First-principles data

tetragonal In2B3N5 (#119) / GGA-PBEsol / computed minimum vertical band gap 0.562 eV
tetragonal MgIr2O6 (#113) / r²SCAN / D(E) averaged from about 0.4 eV below to about 0.4 eV above E_F 0.540 states/eV per atom / E − E(P42/mnm ordering) 73.99 meV per atom
tetragonal In2YAl2N5 (#119) / PET-OMAD-S (machine-learned potential) / V/N 14 Å³/atom
cubic PbTi2SnO6 (#225) / SevenNet-l3i5 (machine-learned potential) / heat of formation -2.2 eV/atom
cubic V4RhPt (#216), +3.6% biaxial strain parallel to (001), zero out-of-plane strain / LDA / D(E) averaged from about 0.2 eV below to about 0.2 eV above E_F 1.015 states/eV per atom
cubic RhCo7 (#225) / LDA / magnetic moment per atom 1.2 μ_B/atom
CaAlCl6 (Fm-3m) / LDA / D(E) averaged from about 0.2 eV below to about 0.2 eV above E_F 0.903 states/eV per atom
hexagonal SrFe2HfO6 (#187) / GGA-PBEsol / V/N 14 Å³/atom